Relaxed structures from a DFT study of interstitial Na near the interface of amorphous HfO2 on amorphous InGaZn4O7

They can include metastable forms and reference structures, such as a clean host or a free molecule. Learned potentials proposed many of the starting structures, and made any amorphous part.

A periodic cell (Ga22Hf80In22NaO314Zn88, charge +1), relaxed in HSE06:
527
Lattice="11 11 0 -11 11 0 0 0 26.5684" pbc="T T T"
O -6.64 8.602 0.079
O 4.653 8.613 0.183
O -0.266 18.229 0.521
O 3.036 6.561 0.604
O 0.008 7.146 0.585
O 2.861 17.511 0.605
In 1.515 13.697 0.669
In 1.349 2.59 0.858
O -4.262 8.917 0.933
O -1.283 9.518 0.936
Zn 0.134 10.859 0.976
Zn 5.879 12.78 1.022
Zn -3.682 7.052 1.138
Zn -2.667 16.67 1.061
Zn 0.098 21.896 1.132
O -9.138 10.037 1.232
O 1.909 9.99 1.18
O -1.304 20.628 1.167
Zn -5.077 12.727 1.348
O 1.206 15.596 1.33
O -4.806 16.407 1.323
O -4.884 5.462 1.373
Zn -8.185 8.405 1.361
Zn 2.98 8.421 1.409
O 1.371 4.554 1.46
O -5.877 10.938 1.489
Zn 3.417 11.202 1.517
Na 6.562 7.679 1.574
In -3.053 10.467 1.577
O 5.4 10.844 1.556
In 7.845 10.487 1.651
Zn 4.392 5.954 1.933
O -0.098 12.658 1.92
Zn 4.374 17.117 1.881
O -0.247 1.636 2.101
Zn -7.715 11.108 2.092
Zn -0.819 7.919 2.207
O 2.701 12.908 2.227
O -3.179 12.416 2.261
Zn -0.849 18.997 2.287
O -2.194 15.152 2.435
Zn -5.514 9.153 2.499
O -8.477 12.867 2.463
O -2.45 17.911 2.517
Ga -1.691 13.379 2.626
O 5.578 13.795 2.648
O -5.682 14.086 2.568
Zn -4.148 4.279 2.735
O -2.179 4.003 2.787
O -2.556 7.211 2.792
O -6.854 7.83 2.839
Zn -4.246 15.258 2.816
O 4.247 7.791 2.878
Ga -1.781 2.259 3.018
O 7.781 12.11 2.988
Zn 1.494 16.195 3.085
Zn 1.482 5.212 3.218
Zn 5.22 9.417 3.204
O 7.12 9.363 3.289
O 3.506 16.383 3.516
O 3.489 5.399 3.606
O -3.978 9.944 3.575
Zn 1.041 12.824 3.557
In 3.74 14.237 3.599
Zn 0.959 1.883 3.749
O 0.129 6.536 3.692
In -7.311 14.166 3.738
O 0.158 17.48 3.686
Zn 5.864 12.062 3.801
O -0.736 9.208 3.924
O -7.054 10.62 3.975
O 4.136 10.784 4.024
O -0.728 20.118 4.027
In -1.985 5.685 4.142
In -1.957 16.706 4.125
O 1.718 14.522 4.267
O 1.716 3.568 4.442
Zn -2.789 8.677 4.43
Zn -5.25 11.215 4.401
O -1.071 12.935 4.393
O 2.232 8.442 4.538
O -3.979 4.928 4.601
Ga 3.602 7.023 4.627
O -3.859 15.812 4.638
Ga 3.597 18.019 4.591
O 2.195 19.368 4.591
O -0.944 1.867 4.676
Zn 8.248 8.869 4.736
Zn -0.907 11.008 4.667
Ga 0.442 8.014 4.764
Zn 10.229 10.918 4.8
Ga 0.444 18.895 4.824
O 1.338 11.379 4.998
Ga 2.819 10.132 5.099
O -9.704 11.309 5.124
O -6.008 13.087 5.069
O 4.919 13.318 5.103
Ga -8.249 10.039 5.175
O -5.959 7.441 5.646
O 5.088 7.438 5.647
Zn -4.643 14.341 5.562
Zn 6.356 14.482 5.629
O -2.725 7.203 5.687
O -2.704 18.169 5.654
Zn 1.067 15.667 5.78
O -0.952 15.947 5.818
Zn 1.054 4.731 5.913
O -0.953 4.981 5.87
Zn -1.426 14.047 6.048
Zn -4.489 6.227 6.077
O 8.874 10.341 6.101
O -2.091 10.457 6.092
O 2.419 17.069 6.129
Zn -4.477 17.157 6.08
Zn -1.401 3.094 6.216
O 2.434 6.143 6.211
O 6.052 10.893 6.294
O -5.002 10.844 6.388
O 0.114 7.958 6.564
Ga 1.232 12.373 6.582
O 0.12 18.897 6.624
Ga 1.191 1.383 6.661
Zn 5.396 9.06 6.701
Zn 4.711 12.255 6.698
O -3.215 13.42 6.742
O 7.786 13.45 6.743
Zn -5.689 8.966 6.827
O 3.327 9.558 6.827
Zn -6.326 12.298 6.794
O 0.506 14.018 6.846
O -7.716 9.513 6.9
Ga -3.326 11.508 6.944
Ga 7.675 11.527 6.91
O -5.618 15.558 6.898
O 0.526 3.05 6.96
O 5.413 15.652 6.977
In -1.52 6.595 7.337
Zn -0.795 9.6 7.334
In -1.525 17.553 7.325
O -8.148 12.133 7.418
O 2.885 12.157 7.36
Zn -0.75 20.569 7.41
Zn 3.72 5.336 7.498
Zn 2.012 7.715 7.532
Zn 3.692 16.346 7.461
Zn 2.008 18.702 7.557
O 0.034 0.375 7.684
O 0.147 11.332 7.651
O -3.347 16.537 7.993
O -3.291 5.53 8.056
O 6.356 8.37 8.324
O -4.724 8.328 8.415
Ga 2.696 10.501 8.432
In -4.41 14.684 8.449
Ga -8.321 10.479 8.498
O -5.745 13.042 8.511
O 5.258 13.063 8.459
In 6.587 14.713 8.489
O -0.274 5.613 8.733
O -1.599 8.432 8.721
O -3.31 11.26 8.748
O 7.716 11.286 8.725
Zn 0.666 14.9 8.659
O -0.307 16.575 8.722
O -1.618 19.396 8.741
Zn 0.674 3.922 8.759
O 3.499 6.923 8.833
O 1.486 9.14 8.809
O 3.446 17.916 8.765
O 1.394 20.172 8.813
O 2.646 4.183 8.897
O 2.624 15.178 8.89
Zn -7.669 13.38 9.22
Zn 3.355 13.384 9.174
Ga 0.244 0.946 9.439
Zn 4.657 8.383 9.425
Ga 0.282 11.947 9.394
In -4.226 6.51 9.624
O -6.812 10.251 9.637
O 4.219 10.282 9.568
Zn -5.254 11.543 9.633
Zn 5.768 11.57 9.563
In -4.224 17.483 9.61
Zn -6.42 8.313 9.675
O -0.294 2.619 9.828
In -3.284 9.363 9.819
In 7.699 9.375 9.783
O -8.955 11.811 9.827
O 2.08 11.808 9.793
O -0.276 13.616 9.773
O -5.62 15.925 10.027
O 5.371 15.965 10.081
In -0.044 8.973 10.26
In -0.102 19.961 10.291
In 3.328 5.543 10.449
O -0.85 10.919 10.356
O 10.106 10.901 10.373
Zn -2.717 12.366 10.424
Zn 8.265 12.37 10.437
O -3.607 14.141 10.407
O 7.364 14.142 10.437
In 3.31 16.562 10.423
Ga -0.688 5.955 10.468
Ga -0.698 16.927 10.455
O 6.077 8.008 10.831
O -2.529 6.143 10.886
O -4.758 8.066 10.928
O -2.54 17.125 10.881
O 0.567 7.166 11.027
O -6.911 13.109 11.042
O 4.069 13.141 11.035
O -4.065 11.021 11.099
O 6.901 11.008 11.069
O 0.514 18.162 11.055
Zn -5.412 14.365 11.361
Zn 5.564 14.386 11.393
O -1.992 8.897 11.476
In 3.361 11.011 11.51
O -2.071 19.893 11.48
Zn -2.544 4.299 11.632
O -7.245 7.337 11.571
In -7.663 11.021 11.551
Zn -2.537 15.279 11.642
O -0.542 4.583 11.713
Zn -0.213 13.63 11.733
O -0.518 15.57 11.707
Zn -0.219 2.646 11.787
O 1.624 9.847 11.917
O -9.418 9.899 11.96
O 2.333 4.616 12.071
O 3.723 6.938 12.051
Zn 2.042 19.037 12.119
Zn 2.062 7.988 12.153
Zn -1.523 10.645 12.234
Zn 9.449 10.638 12.246
O 2.434 15.73 12.152
O -1.89 12.621 12.291
O 9.094 12.609 12.293
Zn -8.238 13.692 12.423
Zn 2.756 13.715 12.39
Zn -2.707 7.429 12.523
Ga 5.189 7.958 12.55
Zn -2.667 18.4 12.548
Ga -5.814 8.024 12.586
O 4.731 9.74 12.56
O -6.249 9.824 12.63
Zn 6.386 10.788 12.928
O 1.027 1.877 13.008
Zn -4.569 10.815 12.953
O 1.042 12.863 12.95
Zn 0.589 5.444 13.083
Zn 0.589 16.48 13.083
O -5.833 15.023 13.163
O 5.156 15.002 13.22
O -4.467 7.027 13.41
O 6.564 7.038 13.402
O 3.763 11.931 13.445
O -7.297 11.998 13.462
O -2.8 4.1 13.552
Zn 3.513 5.123 13.608
O -2.791 15.116 13.563
Zn -9.944 10.898 13.728
Zn 1.069 10.864 13.676
O 1.47 18.153 13.729
O 1.388 7.134 13.75
O -4.431 12.637 13.795
O 6.556 12.607 13.803
Zn 3.492 15.972 13.827
O -1.475 6.675 13.882
O -0.788 9.985 13.89
Ga -2.7 13.286 13.866
Ga 8.277 13.273 13.859
O -1.409 17.672 13.879
O -0.781 20.978 13.879
Zn -4.485 5.099 13.953
Zn -4.488 16.096 13.974
Zn -0.265 8.119 14.329
O -3.811 9.579 14.284
O 7.178 9.598 14.29
Zn -0.211 19.134 14.318
O 2.973 3.238 14.441
O 2.94 14.137 14.411
O -0.053 4.28 14.649
O -6.492 8.146 14.635
Zn 4.091 10.25 14.589
Zn -6.92 10.293 14.597
O -0.055 15.288 14.636
O 4.534 8.206 14.713
Hf -6.173 13.25 14.678
Hf 4.818 13.198 14.706
O -8.79 9.748 14.928
O 2.197 9.719 14.872
Hf 1.158 2.712 15.015
Hf 1.103 13.67 14.989
O -1.676 12.545 15.196
O 9.299 12.511 15.181
Hf -1.727 5.259 15.332
O 3.119 5.77 15.412
Hf 2.575 7.717 15.393
Hf -2.247 10.309 15.396
Hf 8.756 10.323 15.384
Hf -1.706 16.273 15.355
Hf 2.595 18.714 15.418
Hf -4.479 7.834 15.526
Hf 6.51 7.852 15.521
O 3.052 16.742 15.541
O -3.743 5.88 15.608
O 0.97 11.829 15.578
O -10.01 11.878 15.64
O -3.719 16.91 15.611
O -6.218 11.695 16.008
O 4.793 11.657 16.029
O -5.859 14.784 16.022
O 0.645 7.929 16.145
O -2.537 8.335 16.131
O 5.045 14.744 16.073
O 0.653 18.918 16.133
O -2.517 19.35 16.118
O -2.809 3.751 16.225
O -2.794 14.78 16.246
O -0.747 9.963 16.642
O 7.572 11.424 16.603
O -3.456 11.454 16.556
O -0.714 20.991 16.613
O 1.847 3.313 16.849
Hf 1.31 10.243 16.849
O 1.81 14.276 16.801
Hf -9.668 10.27 16.888
O 5.366 6.538 17.005
O -5.601 6.564 17.022
O -5.153 9.099 16.985
O 5.884 9.07 17.031
Hf 3.396 4.638 17.086
O -1.192 6.006 17.114
O -1.169 17.027 17.148
O -8.084 8.721 17.197
O 2.9 8.746 17.163
Hf -2.269 13.07 17.227
Hf 8.756 13.065 17.212
Hf 3.362 15.59 17.216
Hf -4.41 4.683 17.369
Hf -4.411 15.703 17.37
Hf -0.896 19.044 17.448
Hf -0.884 7.998 17.489
Hf 5.858 11.036 17.694
Hf -5.16 11.055 17.671
O -0.748 3.484 18.052
O -9.06 11.675 18.133
O 1.942 11.654 18.067
O -0.752 14.481 18.062
Hf -6.505 7.896 18.208
Hf 4.456 7.904 18.173
O -0.877 1.001 18.343
O 2.948 6.191 18.3
O -0.862 12.001 18.282
O 7.234 13.781 18.303
O -3.762 13.852 18.333
O 3.031 17.205 18.425
Hf 0.901 13.251 18.502
O -6.143 15.224 18.48
O 4.903 15.232 18.538
Hf 0.894 2.279 18.553
O 0.372 9.343 18.644
O -3.323 5.748 18.723
O 0.361 20.346 18.651
O -3.317 16.81 18.753
O -2.233 8.639 18.945
O -2.22 19.638 18.935
O -6.291 9.864 18.969
O 4.689 9.859 18.964
O -3.528 11.261 19.022
O 7.454 11.185 19.078
Hf -1.453 5.082 19.177
O 5.115 12.444 19.25
O -5.945 12.464 19.207
O 2.339 14.766 19.174
Hf -1.43 16.073 19.188
O 2.273 3.76 19.278
O 0.233 6.783 19.287
O 0.341 17.801 19.392
Hf -1.653 10.589 19.584
Hf 9.34 10.579 19.624
O 5.617 7.359 19.791
O -5.365 7.433 19.889
Hf 1.821 5.658 20.07
Hf -6.852 14.187 20.072
Hf 4.183 14.189 20.126
Hf 1.866 16.612 20.148
Hf -3.344 18.585 20.226
Hf -3.334 7.702 20.349
Hf 7.186 12.937 20.295
Hf -3.809 12.959 20.318
O -2.36 3.573 20.352
Hf 1.068 8.784 20.394
O -2.351 14.615 20.399
Hf 1.025 19.686 20.397
O 0.608 12.914 20.481
O 0.593 1.949 20.557
O 2.731 7.555 20.576
Hf -6.671 10.943 20.573
Hf 4.363 10.929 20.585
O -0.082 4.654 20.747
O -8.621 10.199 20.713
O 2.398 10.293 20.673
O -0.053 15.594 20.733
O -2.019 12.122 20.834
O 2.716 18.491 20.753
O -2.054 6.356 20.947
O 8.938 12.081 20.89
O -1.97 17.372 20.871
O -0.15 10.318 21.056
O -5.127 14.401 21.064
O 5.913 14.375 21.12
O -0.159 21.268 21.105
O 3.579 5.019 21.152
O -7.719 12.613 21.19
O 3.338 12.638 21.179
O 8.339 9.437 21.342
O -2.649 9.515 21.312
O 3.471 15.783 21.322
O -4.863 11.502 21.418
O 6.163 11.471 21.497
Hf -0.962 13.711 21.544
Hf -1.027 2.709 21.59
Hf 4.674 7.298 21.62
Hf -6.314 7.409 21.748
O 4.787 9.35 21.814
O -6.257 9.443 21.909
Hf -9.48 11.651 21.884
Hf 1.58 11.74 21.905
O 6.725 7.8 22.102
O -0.048 7.934 22.06
O -0.095 18.903 22.093
O -4.264 7.978 22.209
O 1.41 5.926 22.314
O 1.377 16.809 22.348
Hf -0.759 5.866 22.435
Hf -0.802 16.841 22.455
Hf 6.681 9.886 22.623
O 5.58 5.808 22.742
O -5.258 5.895 22.698
Hf -4.374 10.047 22.726
O -3.218 13.449 22.663
O 7.88 13.557 22.715
O 1.481 13.949 22.776
Hf -1.045 9.874 22.917
Hf -4.476 15.002 22.923
O -0.207 1.166 22.974
O 1.828 3.285 23.038
O -0.212 12.05 23.014
Hf 6.487 15.065 22.971
Hf -1.067 20.774 22.982
Hf 3.049 4.725 23.134
O 1.411 9.727 23.067
O -0.653 3.933 23.198
O -9.704 9.702 23.19
O -0.826 14.903 23.233
Hf 2.714 15.376 23.219
O -2.836 16.464 23.229
O 3.537 7.312 23.302
O -7.439 7.483 23.42
O -2.7 5.46 23.497
Hf 1.533 7.691 23.467
Hf 1.485 18.612 23.502
O 8.264 10.831 23.622
O -2.695 10.873 23.601
O -6.375 14.41 23.612
O 4.555 14.426 23.566
O 2.627 11.77 23.742
O -2.106 8.259 23.845
O -8.757 11.926 23.847
O -2.352 19.267 23.943
Hf -3.854 7.084 24.14
Hf -3.952 17.944 24.069
O -5.284 11.546 24.218
O 5.862 8.791 24.365
O 5.757 11.598 24.36
O -0.096 17.63 24.406
Hf 0.576 2.491 24.482
O 0.028 6.743 24.548
O -4.879 8.889 24.516
Hf 0.286 13.495 24.506
Hf 7.811 12.552 24.591
Hf -3.305 12.505 24.656
Hf -7.018 12.839 24.821
Hf 4.082 12.83 24.806
O 2.404 16.71 24.768
Zn -1.84 4.18 24.883
O 2.547 5.722 24.852
O -0.215 9.721 24.902
O -3.834 14.599 24.929
O 7.045 14.531 24.959
Zn -1.976 15.417 24.962
O -0.437 20.656 24.988
O -1.463 2.199 25.129
Hf 1.844 10.437 25.065
Hf -9.281 10.377 25.18
O -1.556 13.095 25.235
O 2.299 14.011 25.226
O 5.6 6.103 25.31
O -5.399 6.162 25.3
O 2.269 8.468 25.25
O 1.997 19.32 25.349
Hf -7.125 7.153 25.433
Hf 3.997 7.264 25.408
O 2.405 2.872 25.644
Hf -1.135 8.103 25.707
O -7.369 10.971 25.707
O -0.093 15.183 25.738
O 0.051 4.134 25.762
O -2.635 17.367 25.825
Hf -1.628 19.314 25.92
O -2.786 6.972 25.964
Hf 5.75 10.14 25.954
Hf -5.467 10.166 26.034
O 3.715 11.106 25.969
O 0.863 12.003 26.012
O 0.736 0.94 26.1
Zn -5.163 15.335 26.232
Zn 5.827 15.444 26.226
O -3.763 11.368 26.331
O -5.882 13.521 26.309
Hf 0.945 16.851 26.267
Hf 1.156 5.699 26.373
O 4.766 13.808 26.422
O 7.229 11.767 26.516
O 7.483 9.078 26.558
